clean AlN(10-10) surface, surface Al atom (bonded to 3 N, and to F of the adsorbate; 0.1 Å above the adsorbate-free surface's top heavy atom; one of 2 alike) beside reacted NF3 (split into N (on N) and 3 × F (on Al)), adsorbed at an areal density of 1.08/nm²
functional: PBEsol ΔSCF on r2SCAN+rVV10 geometries
remark: its lab check passed, but had no case like this; its calibration, in a metal, may not carry over; other products may be lower
Al 2p3/2 core-level binding energy (CLBE, from the surface's pre-adsorption vacuum level, aligned to one measured peak): 78.08 eV

bare (0001) surface of α-Al2O3, surface Al atom (bonded to 6 O; 0.7 Å below the adsorbate-free surface's top heavy atom) beside the adsorbed product of the step SiMe3(NMe2) → SiMe3* + NMe2*, adsorbed at an areal density of 0.73/nm²
functional: r2SCAN ΔSCF on r2SCAN+rVV10 geometries
remark: its lab check passed, but had no case like this; its calibration, in a metal, may not carry over; the product may have lower forms
Al 2p3/2 core-level binding energy (CLBE, from the surface's pre-adsorption vacuum level, aligned to one measured peak): 78.56 eV

clean NiAl(110) surface, surface Al atom (bonded to 6 Ni and 4 Al, and to O of the adsorbate; 0.1 Å above the adsorbate-free surface's top heavy atom; one of 2 alike) beside intact adsorbed O3, adsorbed at an areal density of 1.08/nm²
functional: r2SCAN ΔSCF on r2SCAN+rVV10 geometries
remark: its lab check passed, but had no case like this; its calibration, in a metal, may not carry over; at best metastable, as a reacted form is lower
Al 2p3/2 core-level binding energy relative to EF (calibrated against one experimental peak): 72.79 eV

(101) face of alpha-cristobalite SiO2 carrying 4.9 hydroxyls per square nanometre as single silanols, Al atom (in C3H8AlO2; bonded to 2 O, and to 2 O of the surface) of the adsorbed product of the step O-AlMe(OiPr)* + H2O → O-Al(OH)(OiPr)* + CH4 (earlier: AlMe2(OiPr) monomer binds at O-H and loses Me as CH4), adsorbed at an areal density of 0.61/nm²
functional: r2SCAN ΔSCF on r2SCAN+rVV10 geometries
remark: its lab check passed, but had no case like this; its calibration, in a metal, may not carry over; the product may have lower forms
Al 2p3/2 core-level binding energy (CLBE, from the surface's pre-adsorption vacuum level, aligned to one measured peak): 79.91 eV

clean RuAl(110) surface, surface Al atom (bonded to 6 Ru and 4 Al; level with the surface's top heavy atom; one of 8 alike)
functional: RPBE ΔSCF on r2SCAN+rVV10 geometries
remark: its lab check passed, but had no case like this; its calibration, in a metal, may not carry over
Al 2p3/2 core-level binding energy relative to EF (calibrated against one experimental peak): 71.81 eV

a-Si3N4 surface at coverages of 4.3 nm⁻² for NH2 and 4.3 nm⁻² for NH, Al atom (bonded to O and 2 C, and to N of the surface) of intact adsorbed AlMe2(OiPr), adsorbed at an areal density of 0.86/nm²
functional: PBEsol ΔSCF on r2SCAN+rVV10 geometries
remark: its lab check passed, but had no case like this; one small patch, and a learned potential made the glass; the surface is metastable, as it has a lower form; its calibration, in a metal, may not carry over
Al 2p3/2 core-level binding energy (CLBE, from the surface's pre-adsorption vacuum level, aligned to one measured peak): 76.74 eV

bare Mo(110), Al atom (bonded to 3 Cl, and to 2 Mo of the surface) of intact adsorbed AlCl3, coverage 0.89 per nm²
functional: r2SCAN ΔSCF on r2SCAN+rVV10 geometries
remark: its lab check passed, but had no case like this; its calibration, in a metal, may not carry over; at best metastable, as a reacted form is lower
Al 2p3/2 core-level binding energy relative to EF (calibrated against one experimental peak): 73.72 eV

uncovered (111) face of aluminum, surface Al atom (bonded to 9 Al, and to Si of the adsorbate; 0.2 Å above the adsorbate-free surface's top heavy atom) beside reacted SiH2Cl2 (split into ClH2Si (on Al) and Cl (on Al)), adsorbed at an areal density of 0.91/nm²
functional: PBEsol ΔSCF on r2SCAN+rVV10 geometries
remark: its lab check passed, but had no case like this; other products may be lower
Al 2p3/2 core-level binding energy relative to EF (calibrated against one experimental peak): 72.55 eV
binding energy offset of the aluminum 2p3/2 photoemission peak from the substrate's own peak: -0.09 eV

fluorinated MgO(111), with 13.1 bridging F per nm², Al atom (bonded to 3 Cl, and to F of the surface) of intact adsorbed AlCl3, adsorbed at an areal density of 1.09/nm²
functional: r2SCAN ΔSCF on r2SCAN+rVV10 geometries
remark: its lab check passed, but had no case like this; its calibration, in a metal, may not carry over
Al 2p3/2 core-level binding energy (CLBE, from the surface's pre-adsorption vacuum level, aligned to one measured peak): 80.81 eV